ωB97M-V/SMD//B3LYP-D4 predicts that the aqueous cleavage of the Si-O bond of SiF3-OAl(OH)3⁻ (a cluster model of a silicate of Al) by water (helped by H3PO4) (3 further explicit waters, etchant at 1 mol/L, associative path) (remark: this method missed its lab check; includes the metal's uptake of water; the metal may hold too few waters; forms with a further bridge, which can be much lower, were left out) has a Gibbs energy of the third intermediate relative to the separated reactants (adduct, 25 °C) of -2.1 kJ/mol, a Gibbs energy of the fourth intermediate relative to the separated reactants (adduct, 25 °C) of 1.7 kJ/mol and a Gibbs energy of the product complex relative to the separated reactants (25 °C) of 3.5 kJ/mol. r2SCAN-D4/SMD//B3LYP-D4 predicts that the aqueous Si-O bond scission in Si(NH<sub>2</sub>)(OH)<sub>2</sub>-OSiH<sub>3</sub>, a silicon oxynitride cluster, by 2 HF (3 more waters included explicitly, 1 mol dm⁻³ etchant with its components already associated, proceeds associatively) (remark: this method missed its lab check) has a Gibbs energy of the third intermediate relative to the separated reactants (adduct, 25 °C) of -30.7 kJ/mol, a Gibbs energy of the fourth transition state relative to the separated reactants (Si-O breaks, 25 °C) of -16.8 kJ/mol and a Gibbs energy of the product complex relative to the separated reactants (25 °C) of -60.4 kJ/mol. ωB97M-V/C-PCM//B3LYP-D4 predicts that the aqueous cleavage of the Si-O bond of SiF3-OGa(OH)2(H2O) (a cluster model of a silicate of Ga) by OH⁻ (3 further explicit waters, etchant at 1 mol/L, associative path) (remark: this method missed its lab check; includes the metal's uptake of water; the metal may hold too few waters; forms with a further bridge, which can be much lower, were left out) has a Gibbs energy of the third intermediate relative to the separated reactants (adduct, 25 °C) of -88.1 kJ/mol and a Gibbs energy of the product complex relative to the separated reactants (25 °C) of -82.4 kJ/mol. r2SCAN-D4/SMD//B3LYP-D4 gives the aqueous cleavage of the Si-O bond of Si-OH at a corner of the cage Si4O6, whose other corners bear H (a cluster model of SiO2) by acid hydrolysis with H3O⁺ (1 M etchant, 3 more waters treated explicitly, associative channel) (remark: this method missed its lab check; probably too high, as the hydronium must stay beside the bond) a Gibbs energy of the third intermediate relative to the separated reactants (adduct, 25 °C) of 57.3 kJ/mol, a Gibbs energy of the fourth transition state relative to the separated reactants (Si-O breaks, 25 °C) of 66.5 kJ/mol and a Gibbs energy of the product complex relative to the separated reactants (25 °C) of 29.7 kJ/mol.